aqueous etch step in which HF and H3O⁺ together break the Si-O bond of the Ga-silicate cluster Si(OH)3-OGa(OH)2(H2O), 1 M pre-complexed etchant, +3 explicit H2O, associative route
functional: r2SCAN-D4/SMD//B3LYP-D4
remark: this method missed its lab check; includes the metal's uptake of water; the metal may hold too few waters; forms with a further bridge, which can be much lower, were left out
Gibbs energy of the third intermediate relative to the separated reactants (adduct, 25 °C): -3.6 kJ/mol
Gibbs energy of the fourth intermediate relative to the separated reactants (adduct, 25 °C): -15.0 kJ/mol
Gibbs energy of the fifth transition state relative to the separated reactants (Si-O breaks, 25 °C): -0.8 kJ/mol
Gibbs energy of the product complex relative to the separated reactants (25 °C): -32.6 kJ/mol

H3PO4-mediated Si–N bond cleavage in the SiF3-NHSiH3 cluster model of SiN_x in water, 1 M etchant, 3 more waters treated explicitly, associative channel
functional: DLPNO-CCSD(T)/CBS//B3LYP-D4 plus ωB97M-V/SMD solvation
remark: this method missed its lab check
Gibbs energy of the third intermediate relative to the separated reactants (adduct, 25 °C): -20.7 kJ/mol
Gibbs energy of the fourth transition state relative to the separated reactants (Si-N breaks and 3 H transfers, 25 °C): 22.7 kJ/mol
Gibbs energy of the product complex relative to the separated reactants (25 °C): -36.3 kJ/mol

Si nitride Si-N bond cleavage by F⁻ (Si(NH2)2F-NHSiH3 cluster, water as solvent), 1 M etchant, 2 more waters treated explicitly, associative channel
functional: ωB97M-V/SMD//B3LYP-D4
remark: this method missed its lab check
Gibbs energy of the third intermediate relative to the separated reactants (adduct, 25 °C): 13.6 kJ/mol
Gibbs energy of the fourth intermediate relative to the separated reactants (adduct, 25 °C): 49.9 kJ/mol
Gibbs energy of the fifth transition state relative to the separated reactants (Si-N breaks and H transfer, 25 °C): 55.3 kJ/mol
Gibbs energy of the product complex relative to the separated reactants (25 °C): -25.6 kJ/mol

Si–Ge bond cleavage in Si(GeH3)(OH)2-GeH3 (a cluster model of SiGe) by H2F3⁻ in aqueous solution, 1 M etchant, 3 more waters treated explicitly, associative channel
functional: ωB97M-V/SMD//B3LYP-D4
remark: this method missed its lab check
Gibbs energy of the third intermediate relative to the separated reactants (with the bond broken and a new group on the center, 25 °C): 19.4 kJ/mol
Gibbs energy of the fourth transition state relative to the separated reactants (5 H transfers, 25 °C): 26.9 kJ/mol
Gibbs energy of the product complex relative to the separated reactants (25 °C): -100.3 kJ/mol

Ge(OH)3-SiH3 + HO2⁻ reaction in aqueous solution (Ge–Si bond oxidation, SiGe cluster model), 3 extra explicit H2O, [etchant] = 1 M, multistep oxidation pathway
functional: PBE0-D3(BJ)/SMD//B3LYP-D4
remark: this method missed its lab check
Gibbs energy of the third intermediate relative to the separated reactants (with the bond broken and nothing in its place, 25 °C): -23.1 kJ/mol
Gibbs energy of the fourth transition state relative to the separated reactants (Si-O breaks and H transfer, 25 °C): -20.1 kJ/mol
Gibbs energy of the fourth intermediate relative to the separated reactants (with the bond broken and nothing in its place, 25 °C): -60.5 kJ/mol
Gibbs energy of the fifth transition state relative to the separated reactants (Ge-O forms, O-O breaks and 2 H transfers, 25 °C): 8.2 kJ/mol
Gibbs energy of the product complex relative to the separated reactants (25 °C): -432.4 kJ/mol

the aqueous cleavage of the Si-N bond of SiF3-N(SiH3)2 (a cluster model of silicon nitride) by water (helped by H2SO4), 3 further explicit waters, etchant at 1 mol/L, its parts already together, associative path
functional: PBE0-D3(BJ)/SMD//B3LYP-D4
remark: this method missed its lab check
Gibbs energy of the third intermediate relative to the separated reactants (adduct, 25 °C): 7.0 kJ/mol
Gibbs energy of the fourth transition state relative to the separated reactants (Si-O breaks and 2 H transfers, 25 °C): 47.4 kJ/mol
Gibbs energy of the fourth intermediate relative to the separated reactants (adduct, 25 °C): 16.7 kJ/mol
Gibbs energy of the fifth transition state relative to the separated reactants (Si-N breaks, 25 °C): 28.1 kJ/mol
Gibbs energy of the product complex relative to the separated reactants (25 °C): -13.0 kJ/mol

Si–O bond cleavage in Si(OH)F2-OSiH3 (a cluster model of SiO2) by HF2⁻ in aqueous solution, 1 M etchant, 2 more waters treated explicitly, associative channel
functional: LC-ωPBE-D3(BJ)/SMD//B3LYP-D4
remark: this method missed its lab check
Gibbs energy of the third intermediate relative to the separated reactants (adduct, 25 °C): 4.1 kJ/mol
Gibbs energy of the fourth transition state relative to the separated reactants (Si-O breaks, 25 °C): 11.3 kJ/mol
Gibbs energy of the product complex relative to the separated reactants (25 °C): -9.6 kJ/mol

H3PO4-mediated Si–N bond cleavage in the Si(NH2)3-NHSiF3 cluster model of SiN_x in water, 1 M etchant, 3 more waters treated explicitly, associative channel
functional: ωB97M-V/SMD//B3LYP-D4
remark: this method missed its lab check
Gibbs energy of the third intermediate relative to the separated reactants (adduct, 25 °C): -8.8 kJ/mol
Gibbs energy of the fourth transition state relative to the separated reactants (Si-N breaks, 25 °C): -5.4 kJ/mol
Gibbs energy of the product complex relative to the separated reactants (25 °C): -55.7 kJ/mol

Ti–O bond cleavage in TiF3-OTi(OH)3 (a cluster model of TiO2) by HF2⁻ in aqueous solution, 3 additional explicit H₂O, etchant at 1 mol L⁻¹, path starting with binding of the new group at the metal center
functional: PBE0-D3(BJ)/SMD//B3LYP-D4
remark: this method missed its lab check; includes the metal's uptake of water; the metal may hold too few waters; forms with a further bridge, which can be much lower, were left out
Gibbs energy of the third intermediate relative to the separated reactants (with the bond whole and a new group other than water on the metal, 25 °C): -61.3 kJ/mol
Gibbs energy of the fourth transition state relative to the separated reactants (Ti-O breaks, 25 °C): -25.5 kJ/mol
Gibbs energy of the product complex relative to the separated reactants (25 °C): -58.9 kJ/mol

the aqueous oxidation of the Ge-Si bond of Ge(SiH3)(OH)2-SiH3 (a cluster model of SiGe) by H2O2 with HF, 3 further explicit waters, etchant at 1 mol/L, its parts already together, multistep oxidation
functional: PBE0-D3(BJ)/SMD//B3LYP-D4
remark: this method missed its lab check
Gibbs energy of the third intermediate relative to the separated reactants (with the bond broken and nothing in its place, 25 °C): 12.8 kJ/mol
Gibbs energy of the fourth intermediate relative to the separated reactants (with the bond broken and nothing in its place, 25 °C): 20.8 kJ/mol
Gibbs energy of the fifth transition state relative to the separated reactants (Ge-O forms and O-O breaks, 25 °C): 58.2 kJ/mol
Gibbs energy of the product complex relative to the separated reactants (25 °C): -433.0 kJ/mol

water attack facilitated by HF(aq) on the SiN_x model cluster Si(NH2)3-N(SiH3)2 with rupture of the Si–N bond, 1 M etchant, 3 more waters treated explicitly, associative channel
functional: ωB97M-V/C-PCM//B3LYP-D4
remark: this method missed its lab check
Gibbs energy of the third intermediate relative to the separated reactants (adduct, 25 °C): -49.3 kJ/mol
Gibbs energy of the fourth transition state relative to the separated reactants (Si-O forms, 25 °C): 25.7 kJ/mol
Gibbs energy of the fourth intermediate relative to the separated reactants (adduct, 25 °C): 1.0 kJ/mol
Gibbs energy of the fifth transition state relative to the separated reactants (2 H transfers, 25 °C): 11.4 kJ/mol
Gibbs energy of the fifth intermediate relative to the separated reactants (adduct, 25 °C): -63.8 kJ/mol
Gibbs energy of the sixth transition state relative to the separated reactants (2 H transfers, 25 °C): 30.2 kJ/mol

aqueous cleavage of the B-N bond of B(OH)2-NHB(NH2)2 (a cluster model of boron nitride) by F⁻, 1 M etchant, 3 more waters treated explicitly, associative channel
functional: r2SCAN-D4/SMD//B3LYP-D4
remark: this method missed its lab check
Gibbs energy of the third intermediate relative to the separated reactants (adduct, 25 °C): 51.6 kJ/mol
Gibbs energy of the fourth transition state relative to the separated reactants (B-N breaks, 25 °C): 60.8 kJ/mol
Gibbs energy of the product complex relative to the separated reactants (25 °C): 3.2 kJ/mol

aqueous cleavage of the Si-O bond of SiF3-OSi(CH3)3 (a cluster model of a silylated oxide or low-k film) by HF with H3O⁺, 1 M pre-complexed etchant, +3 explicit H2O, associative route
functional: r2SCAN-D4/SMD//B3LYP-D4
remark: this method missed its lab check
Gibbs energy of the third intermediate relative to the separated reactants (adduct, 25 °C): 20.4 kJ/mol
Gibbs energy of the fourth transition state relative to the separated reactants (Si-O breaks, 25 °C): 44.4 kJ/mol
Gibbs energy of the product complex relative to the separated reactants (25 °C): 28.7 kJ/mol

HF-mediated Si–N bond cleavage in the Si(NH2)2F-NHSiH3 cluster model of SiN_x in water, 1 M etchant, 4 more waters treated explicitly, associative channel
functional: ωB97M-V/SMD//B3LYP-D4
remark: this method missed its lab check
Gibbs energy of the third intermediate relative to the separated reactants (adduct, 25 °C): -80.1 kJ/mol
Gibbs energy of the fourth intermediate relative to the separated reactants (adduct, 25 °C): -39.0 kJ/mol
Gibbs energy of the fifth intermediate relative to the separated reactants (adduct, 25 °C): -43.6 kJ/mol
Gibbs energy of the sixth transition state relative to the separated reactants (Si-N breaks, 25 °C): -36.1 kJ/mol
Gibbs energy of the product complex relative to the separated reactants (25 °C): -73.5 kJ/mol

Si nitride Si-N bond cleavage by F⁻ (Si(OH)3-NH2 cluster, water as solvent), 1 M etchant, 3 more waters treated explicitly, associative channel
functional: r2SCAN-D4/SMD//B3LYP-D4
remark: this method missed its lab check
Gibbs energy of the third intermediate relative to the separated reactants (adduct, 25 °C): -0.3 kJ/mol
Gibbs energy of the fourth transition state relative to the separated reactants (Si-N breaks, 25 °C): 8.6 kJ/mol
Gibbs energy of the product complex relative to the separated reactants (25 °C): -32.2 kJ/mol

HF-mediated Si–N bond cleavage in the Si(NH2)F2-NHSiH3 cluster model of SiN_x in water, 1 M etchant, 3 more waters treated explicitly, associative channel
functional: PBE0-D3(BJ)/SMD//B3LYP-D4
remark: this method missed its lab check
Gibbs energy of the third intermediate relative to the separated reactants (adduct, 25 °C): -71.8 kJ/mol
Gibbs energy of the fourth transition state relative to the separated reactants (Si-N breaks, 25 °C): -42.4 kJ/mol
Gibbs energy of the product complex relative to the separated reactants (25 °C): -70.1 kJ/mol